Computed values

Q: What does r²SCAN+rVV10 give for the (010) surface of KCu4Au4 (Cmmm)?
A: The vacuum work function is 1.75 eV.

Q: What does r2SCAN meta-GGA give for the (001) surface of HfP2Ta (Pmmn)?
A: The vacuum work function is 5.37 eV.

Q: What does r2SCAN meta-GGA give for the (110) surface of KPt4Si4 (I422)?
A: The vacuum work function is 3.05 eV.

Task: estimate the r2SCAN meta-GGA result for the (023) surface of N4Ta2Zr (Cmcm).
Answer: vacuum work function 3.84 eV

Q: What does r2SCAN meta-GGA give for the (130) surface of B3CoVW2 (Cmcm) (spin-paired calculation)?
A: The vacuum work function is 4.86 eV.

Q: What does r2SCAN meta-GGA give for the (001) surface of AuGe6P6 (C2/m)?
A: The vacuum work function is 4.23 eV.

Q: What does DFT-LDA give for the (010) surface of B3Co2NiTaW2 (P21/c) (spin-paired calculation)?
A: The vacuum work function is 4.95 eV.

Task: estimate the r2SCAN meta-GGA result for the (312) surface of BNi2 (I4/mcm) (spin-paired calculation).
Answer: vacuum work function 5.10 eV

Q: What does r²SCAN+rVV10 give for the (103) surface of Li2NbO3 (Immm)?
A: The vacuum work function is 2.81 eV.

Task: estimate the r2SCAN meta-GGA result for the (110) surface of Co2RhW (Cmcm).
Answer: vacuum work function 4.81 eV

Task: estimate the r2SCAN meta-GGA result for the (0001) surface of AlSi2Y (P-3m1).
Answer: vacuum work function 4.25 eV

Task: estimate the r²SCAN+rVV10 result for the (110) surface of La2Rh4Pb3 (Cmce).
Answer: vacuum work function 3.70 eV